DFT results

formula  space group  case  method  remark  surface energy [J/m²]  experiment
FeNiB₂(010) surface  Pmc2₁  7.9 Å thick  MACE-MPA-0 (machine-learned potential)  -  2.29  -
Ca2CuO2Cl2  I4/mmm  (100) surface, 9.6 Å film  PBE  -  0.90  -
PdNiAlBi(100) surface  Pmn2₁  4.2 Å thick  PET-OMat-S (machine-learned potential)  -  0.96  -
PdPtGe₂(100) surface  Pmn2₁  5.5 Å thick  PET-OMAD-S (machine-learned potential)  -  1.33  -
NbTi(100) surface  Cmmm  6.4 Å thick  PBE  doubtful: it includes the strain energy of another functional's geometry  1.96  -
CrB₄(110) surface  Immm  9.7 Å thick  PBE  doubtful: it includes the strain energy of another functional's geometry  2.59  -
Be₃ZnO₄(010) surface  Amm2  10.2 Å thick  MACE-MPA-0 (machine-learned potential)  -  3.07  -
SiO₂(010) surface  Cc  13.2 Å thick  PBE  -  1.74  SiO2 (amorphous): mean surface energy = 0.26 J/m² (296 K, total surface energy (enthalpy), heat of solution)
BaMoS₄(001) surface  I4₁/a  12.2 Å thick  PBEsol  -  0.18  -
naquite (FeSi)  -  (001) surface, 4.4 Å thick  r2SCAN  -  1.97  -
TiWN  P3m1  (11-20) surface, 7.5 Å film  PBEsol  -  3.03  -
MgCu₂O₃(100) surface  Pmmn  4.1 Å thick  PW91  doubtful: it includes the strain energy of another functional's geometry  1.09  -